First-principles data

NaLiC2 [C2, monoclinic]
functional: PBE
remark: doubtful
hole mass (harmonic mean over directions): 3.657 m_e

fluorite TiO2 [Fm-3m]
functional: PBEsol
Poisson's ratio (Hill average): 0.354
experimental value: TiO2 (rutile, P42/mnm): Poisson's ratio = 0.278